DFT results

We ran r2SCAN+rVV10 on Cu$_{2}$HgGeTeSe$_{3}$ (Cm, No. 8) and found that its magnetic moment is 0.00 μB/atom.
We ran DFT (r2SCAN) on PtPb4 (Ccce) and found that its magnetic moment is 0.00 μB/atom.
We ran r2SCAN+U on Sr$_{16}$SnV$_{7}$O$_{32}$ (P-1, No. 2) and found that its magnetic moment is 0.00 μB/atom.
When Na$_{2}$MoO$_{4}$ (Fd-3m, No. 227) is calculated with r2SCAN+rVV10, the magnetic moment is 0.00 μB/atom.
When Ni$_{3}$Rh$_{2}$ (R-3m, No. 166) is calculated with DFT (r2SCAN), the magnetic moment is 0.77 μB/atom.
When In$_{3}$Te$_{2}$ (P4/nmm, No. 129) is calculated with r2SCAN+rVV10, the magnetic moment is 0.00 μB/atom.
We ran DFT (PBEsol) on ZrMnGe (P-62m, No. 189) and found that its magnetic moment is 0.77 μB/atom.
When CaIn5O8 (R-3m) is calculated with DFT (r2SCAN), the magnetic moment is 0.00 μB/atom.
When HoTe$_{3}$ (Cmcm, No. 63) is calculated with r2SCAN+D4 (remark: 4f moments left out), the magnetic moment is 0.00 μB/atom.
We ran r2SCAN+rVV10 on Th$_{3}$Pt$_{4}$Zn$_{4}$ (Immm, No. 71) and found that its magnetic moment is 0.00 μB/atom.
We ran r2SCAN+rVV10 on Fe$_{2}$In$_{2}$S$_{5}$ (P2/c, No. 13) (remark: the magnetic order is undecided) and found that its magnetic moment is 0.00 μB/atom.
We ran DFT (r2SCAN) on Cs$_{16}$SeF$_{15}$ (Fm-3m, No. 225) (remark: the magnetic order is undecided) and found that its magnetic moment is 0.03 μB/atom.
When Mg5Rh2 (P63/mmc) is calculated with DFT (r2SCAN), the magnetic moment is 0.00 μB/atom.
We ran r2SCAN+rVV10 on ThTi$_{2}$O$_{6}$ (C2/m, No. 12) and found that its magnetic moment is 0.00 μB/atom.
When Y$_{8}$RuSi$_{7}$O$_{28}$ (Cm, No. 8) is calculated with r2SCAN0, the magnetic moment is 0.00 μB/atom.
We ran DFT (r2SCAN) on intermetallic DyCu4Al (P3m1, no. 156) (remark: 4f moments left out) and found that its magnetic moment is 0.00 μB/atom.
When LaFeTeO$_{6}$ (P-31c, No. 163) is calculated with DFT (r2SCAN), the magnetic moment is 0.00 μB/atom.
We ran r2SCANh on Mg$_{18}$Hg$_{17}$SnS$_{36}$ (C2, No. 5) and found that its magnetic moment is 0.00 μB/atom.
When BaAl(BO$_{3}$)F$_{2}$ (P-62c, No. 190) is calculated with r2SCAN+rVV10, the magnetic moment is 0.00 μB/atom.
When SrGaAsO (P6$_{3}$mc, No. 186) is calculated with r2SCAN+rVV10, the magnetic moment is 0.00 μB/atom.
We ran DFT (r2SCAN) on ordered Ba$_{0.25}$Sr$_{0.75}$TiO$_{3}$ (I4mm, No. 107) and found that its magnetic moment is 0.00 μB/atom.
We ran r2SCAN+U on LaFe(BO$_{3}$)$_{2}$ (R-3, No. 148) and found that its magnetic moment is 0.00 μB/atom.
We ran r2SCAN+rVV10 on Ag$_{2}$HgSiTeSe$_{3}$ (P1, No. 1) and found that its magnetic moment is 0.00 μB/atom.
When Gd3InO6 (R-3) is calculated with r2SCAN+rVV10, the magnetic moment is 0.00 μB/atom.
We ran r2SCAN+rVV10 on Pb$_{3}$SnO$_{5}$ (P2$_{1}$, No. 4) and found that its magnetic moment is 0.00 μB/atom.
We ran DFT (r2SCAN) on L21 YPd$_{2}$In and found that its magnetic moment is 0.00 μB/atom.
When CdCrO4 (I41/a) is calculated with DFT (r2SCAN), the magnetic moment is 0.00 μB/atom.
We ran DFT (r2SCAN) on Ti$_{3}$GeN$_{2}$ (P6$_{3}$/mmc, No. 194) and found that its magnetic moment is 0.00 μB/atom.
We ran r2SCAN+rVV10 on YSc2Sb (Cmcm) and found that its magnetic moment is 0.00 μB/atom.
We ran DFT (r2SCAN) on Fe$_{8}$Si (I4/mmm, No. 139) and found that its magnetic moment is 2.29 μB/atom.
When Cd24Zn7WO32 (Cm) is calculated with DFT (r2SCAN), the magnetic moment is 0.00 μB/atom.
When SrCaSn (Pnma, No. 62) is calculated with r2SCAN+rVV10, the magnetic moment is 0.00 μB/atom.